First-principles data

Formula & Space group & Case & Method & Result \\
\hline
BiMg2O2(PO4) & Pnma & Ho on Bi's site, in the growth that favours it most & r2SCAN with HSE06 band edges & formation energy (charge +2, Fermi level at VBM) 0.29 eV; formation energy (charge +1, Fermi level at VBM) 0.36 eV; formation energy (charge 0, Fermi level at VBM) 1.39 eV \\
CsCdAsSe3 & P21/c & Ba on Cs's site, in the growth that favours it most & r2SCAN+rVV10 with HSE06 band edges & formation energy (charge +1, Fermi level at VBM) -0.11 eV; formation energy (charge 0, Fermi level at VBM) 1.63 eV; formation energy (charge -1, Fermi level at VBM) 2.96 eV \\
alpha-rhombohedral B & - & substitutional aluminum impurity (Al$_\text{B}$), Wyckoff position 18h (0.14, 0.86, 0.14), at the chemical potential limit most favourable to the defect & r2SCAN with HSE06 band edges & formation energy (charge +2, Fermi level at VBM) 2.76 eV; formation energy (charge +1, Fermi level at VBM) 2.57 eV; formation energy (charge 0, Fermi level at VBM) 2.11 eV; formation energy (charge -1, Fermi level at VBM) 4.25 eV; formation energy (charge -2, Fermi level at VBM) 6.73 eV \\
Rb3Pr3P4S16 & P-1 & Zr on Pr's site, site 2i at 0.27 0.98 0.53, in the growth that favours it most & r2SCAN+rVV10 with HSE06 band edges & formation energy (charge +1, Fermi level at VBM) -1.17 eV; formation energy (charge 0, Fermi level at VBM) 0.92 eV; formation energy (charge -1, Fermi level at VBM) 3.99 eV \\